InAlGaSe3 in Cm, #8
functional: r2SCAN+rVV10
remark: doubtful: it includes the strain energy of another functional's geometry
energy of mixing from InGa2Se3 and InAl2Se3 in the C2/m structure: -4.667 meV/atom